DFT results

At the r2SCAN+rVV10 level, RbBa$_{2}$YTe$_{4}$ [Cmmm] shows a density of 4.93 g/cm3, an E$_{compound}$ − E$_{competing}$ phases of 26 meV/atom and a cohesive energy of 4.30 eV atom⁻¹.